Q: What does HISS give for Na_In in bixbyite In2O3 (Ia-3) (6-fold O-coordinated In site, mean distance 2.18 Å, total magnetic moment 1 μB for q = -1 and 0 μB for q = -2) (remark: one charge is never the lowest (negative U); such values missed their lab check)?
A: The vertical photoluminescence energy for electron capture at charge -1 is 0.47 eV and the vertical optical transition energy for electron ionization at q = -2 is 3.07 eV.

Q: What does HSE give for a Vac_O-Ca_Hf pair in baddeleyite-type HfO2 (O site type: 3 × Hf at mean 2.08 Å, spin polarization 1 μB at q = -1 and 0 μB at q = -2, metastable minimum used for q = -2) (remark: the host also self-traps holes; such energies were too low in their lab check)?
A: The vertical photoluminescence energy for hole capture at charge -2 is 4.04 eV.

Q: What does HSE give for a Si_N-B_Si pair in beta-Si3N4 (3-fold Si-coordinated N site, mean distance 1.73 Å, total magnetic moment 1 μB for q = +1 and 0 μB for q = 0) (remark: the same atoms are lower as another defect; such energies were too low in their lab check)?
A: The vertical photoluminescence energy for electron capture at charge +1 is 3.03 eV, the vertical optical transition energy for electron ionization at q = 0 is 5.02 eV, the vertical photoluminescence energy for hole capture at charge 0 is 0.75 eV and the vertical photoionization energy for hole emission from charge state +1 is 2.74 eV.

Q: What does r²SCAN give for Se on O's site in monoclinic ZrO2 (P21/c) (on the O site with 3 Zr neighbours at a mean 2.09 Å, net spin 1 μB at charge +1 and 0 μB at charge 0) (remark: it has rearranged away from the named sites; one charge is never the lowest (negative U); the host also self-traps holes; such energies were too low in their lab check)?
A: The vertical photoluminescence energy for hole capture at charge 0 is 0.46 eV and the vertical photoionization energy for hole emission from charge state +1 is 2.37 eV.

Task: estimate the HISS result for Os_Zn in B4 ZnO (N↑ − N↓ equivalent to 1 μB at q = +3 and 0 μB at q = +2) (remark: such values missed their lab check).
Answer: vertical photoluminescence energy for electron capture at charge +3 1.18 eV, vertical optical transition energy for electron ionization at q = +2 3.08 eV, vertical photoluminescence energy for hole capture at charge +2 0.38 eV and vertical photoionization energy for hole emission from charge state +3 2.28 eV

Task: estimate the HISS result for Cr_Al in zinc-blende AlAs (F-43m) (N↑ − N↓ equivalent to 3 μB at q = 0 and 4 μB at q = -1) (remark: such values missed their lab check).
Answer: vertical photoluminescence energy for electron capture at charge 0 1.23 eV, vertical optical transition energy for electron ionization at q = -1 1.64 eV, vertical photoluminescence energy for hole capture at charge -1 0.74 eV and vertical photoionization energy for hole emission from charge state 0 1.14 eV

Q: What does HSE give for a C_i-Mg_Si pair in 4H-SiC (P6_3mc) (at the k site of the Si sublattice, magnetization 0 μB (charge state +2) and 1 μB (charge state +1), metastable geometry in charge state +2) (remark: it has rearranged away from the named sites; the same atoms are lower as another defect; such energies were too low in their lab check)?
A: The vertical photoluminescence energy for electron capture at charge +2 is 2.25 eV and the vertical photoionization energy for hole emission from charge state +2 is 0.89 eV.

Task: estimate the HISS result for P on O's site in beta-Ga2O3 (C2/m) (on the O site with 3 Ga neighbours at a mean 1.87 Å, net spin 1 μB at charge +2 and 0 μB at charge +1, in a metastable form at charge +2) (remark: one charge is never the lowest (negative U); such values missed their lab check).
Answer: vertical photoluminescence energy for electron capture at charge +2 2.49 eV and vertical optical transition energy for electron ionization at q = +1 4.98 eV

Task: estimate the DD-r²SCAN result for a Vac_Ga-In_Ga pair in wurtzite GaN (N↑ − N↓ equivalent to 2 μB at q = +1 and 3 μB at q = 0) (remark: the same atoms are lower as another defect; may be a broken-symmetry spin state; the spin is unsure; such values missed their lab check).
Answer: vertical photoluminescence energy for electron capture at charge +1 2.28 eV, vertical optical transition energy for electron ionization at q = 0 3.26 eV, vertical photoluminescence energy for hole capture at charge 0 0.43 eV and vertical photoionization energy for hole emission from charge state +1 1.41 eV

Task: estimate the HSE result for N on O's site in hexagonal La2O3 (P-3m1) (net spin 2 μB at charge +3 and 1 μB at charge +2) (remark: one charge is never the lowest (negative U); such energies were too low in their lab check).
Answer: vertical photoluminescence energy for electron capture at charge +3 2.35 eV and vertical optical transition energy for electron ionization at q = +2 4.95 eV

Task: estimate the HSE result for a Te_Si-Sn_Si pair in diamond cubic Si (N↑ − N↓ equivalent to 0 μB at q = +2 and 1 μB at q = +1) (remark: such energies were too low in their lab check).
Answer: vertical photoluminescence energy for electron capture at charge +2 0.34 eV, vertical optical transition energy for electron ionization at q = +1 0.40 eV, vertical photoluminescence energy for hole capture at charge +1 0.73 eV and vertical photoionization energy for hole emission from charge state +2 0.80 eV

Task: estimate the HSE result for interstitial B in C (Fd-3m) (net spin 1 μB at charge 0 and 0 μB at charge -1) (remark: the same atoms are lower as another defect; may be a broken-symmetry spin state; it has rearranged away from the named sites; such energies were too low in their lab check).
Answer: vertical photoluminescence energy for electron capture at charge 0 1.77 eV, vertical optical transition energy for electron ionization at q = -1 2.60 eV, vertical photoluminescence energy for hole capture at charge -1 2.69 eV and vertical photoionization energy for hole emission from charge state 0 3.52 eV